optB86b-vdW on r2SCAN geometries predicts that La on Ta's site in Ta5N6 (space group P63/mcm) (the lowest of the inequivalent sites) (remark: not checked against measurements) has a solution energy (against bulk La and bulk Ta) of 1.55 eV.

HSE06 + transition-state theory with r2SCAN prefactors predicts that the F-for-O substitution in amorphous Ga-Zn oxide with 5 Ga to every 1 Zn (mean over sites) (remark: a learned potential made the glass; not checked against measurements; a lower hop is often missed; one hop doesn't show how mobile it is) has a log10 of the lowest-barrier hop's rate per second (charge +1, F moves to another place, at 100 °C) of -4.1, a log10 of the lowest-barrier hop's rate per second (charge +1, F moves to another place, at 250 °C) of 0.9 and a log10 of the lowest-barrier hop's rate per second (charge +1, F moves to another place, at 400 °C) of 3.6.

DFT-r2SCAN gives cubic CuBe intermetallic (space group Pm3̄m, no. 221) (in tension along [110], other stresses relaxed) (remark: this method missed its lab check; in r2SCAN an instability sets in before the peak) an ideal tensile strength (first peak of the true stress) of 31.6 GPa and a ratio of the ideal strength to the Young's modulus of 0.144.

DFT-HSE06 predicts that Hf on Al's site next to S on N's site in wurtzite AlN (space group P63mc) (charge +1, spin 1/2, about Cs symmetry, nucleus: Al with 3 N at 1.85 to 1.86 Å and 1 S at 2.21 Å, 3.75 Å from the atom with the most spin, mean of 2 alike) has a quadrupole coupling eQVzz/h of ²⁷Al of 12.4 MHz, a field-gradient asymmetry η of 0.17, a net spin on the atom (in its Voronoi cell) of 0.008 electrons, a net s spin on the atom (in its PAW sphere) of 0.001 electrons and a net p spin on the atom (in its PAW sphere) of 0.002 electrons.

DFT-r2SCAN gives the Ti-for-Al substitution at the coincidence-type interphase boundary between (111)-oriented Al₃Sc and (0001)-oriented Ru (substituting for Al 1.1 Å from the interface plane, one solute atom per 0.87 nm², matched at 3:13 surface cells, rotated by 16.1°, Ru strained by 2.7% and 2.7%) (remark: not checked against measurements; an idealized interface, with no sites tried inside the Ru) a segregation energy from a substitutional site in bulk Al3Sc (negative if bound) of -0.42 eV.

rev-vdW-DF2 predicts that Rh(MeCp)(chd) adsorbed on Rh(111) precovered with 7.6 O per nm² (1.57 nm² cell, chd: 1,3-cyclohexadiene) (remark: includes a transfer of charge that depends on the cell, and is probably overstated; the layer has a lower arrangement that the search missed; the search may have missed a lower arrangement of the layer) has a longest Rh-C bond length within the adsorbate of 2.25 Å and a longest C-C bond length within the adsorbate of 1.54 Å.

DFT-r2SCAN predicts that Ca on Hf's site next to S on O's site in monoclinic HfO2 (space group P21/c) (charge +4, at a 3-fold site of O, C1 symmetry, local vibrational mode: the 2nd highest of 3) (remark: its lab check passed, but had no case like this; the structure may be metastable in r2SCAN) has an isotope shift of the harmonic wavenumber (³⁴S in place of ³²S at the defect's S) of -6.0 cm-1.

r2SCAN+rVV10 gives CF₄ on the Ge(100)-(2×1):Cl surface, one Cl on every dimer atom (coverage 0.78 per nm², intact) a shortest nonbonded distance from adsorbate F to surface Cl of 3.21 Å and a largest change in C-F bond length on adsorption of -0.001 Å.